First-principles data

When Al2NiRu (P4/mmm) is calculated with DFT-PBEsol, the density of states within about 0.2 eV of the Fermi level is 0.356 states/eV per atom and the mean Fermi velocity is 5.280 10⁵ m/s.
When Mg2Pb (Fm-3m) is calculated with LDA (VWN), the density of states within about 0.2 eV of the Fermi level is 0.111 states/eV per atom.
We ran DFT-PBEsol on W4Nb (I4/mmm) and found that its density of states within about 0.2 eV of the Fermi level is 0.340 states/eV per atom, its shear modulus (Hill average) is 139.9 GPa, its Young's modulus (Hill average) is 362.7 GPa, its elastic constant C11 is 511.8 GPa, its elastic constant C12 is 193.0 GPa and its elastic constant C13 is 189.1 GPa.
When the (010) surface of PdNi3Si4 (P21/m) (6.8 Å film) is calculated with DFT-PBE, the density of states within about 0.2 eV of the Fermi level is 0.365 states/eV per atom.
When orthorhombic nickel germanide is calculated with DFT (LDA), the density of states within about 0.2 eV of the Fermi level is 0.327 states/eV per atom.
We ran WC on a (0001)-oriented slab of Ni2Fe3 (approximately 8 Å thick, {111} in cubic notation, with ruthenium replacing the outermost iron) and found that its density of states within about 0.2 eV of the Fermi level is 1.194 states/eV per atom, its spin polarisation near the Fermi level is -37.52 % and its largest spin moment on one atom is 2.717 μB.
We ran DFT-PBEsol on the (100) surface of La2Co2O3Se2 (I4/mmm) (4.0 Å film) (remark: not the ground state) and found that its density of states within about 0.2 eV of the Fermi level is 0.676 states/eV per atom, its spin polarisation near the Fermi level is -31.88 % and its largest spin moment on one atom is 1.996 μB.
We ran optB88-vdW on rock-salt zirconium nitride(110) (d_slab = 11.4 Å) and found that its density of states within about 0.2 eV of the Fermi level is 0.429 states/eV per atom.
We ran DFT-r2SCAN on a (100)-oriented slab of Ni2Y2Ge (thickness ≈ 8 Å, indices referred to the ordered cell, Cu substituted for the outermost Ni) and found that its density of states within about 0.2 eV of the Fermi level is 0.690 states/eV per atom.
We ran DFT-PBE on Si3CGe2(11-20) (P3m1) (d_slab = 5.4 Å) and found that its density of states within about 0.2 eV of the Fermi level is 0.398 states/eV per atom.
We ran DFT-PBE on ordered W0.75Mo0.25Si2(010) (Cmmm) (d_slab = 11.8 Å) and found that its density of states within about 0.2 eV of the Fermi level is 0.480 states/eV per atom.
When B20 PtAl (P213) is calculated with DFT-r2SCAN (remark: doubtful), the density of states within about 0.2 eV of the Fermi level is 0.161 states/eV per atom.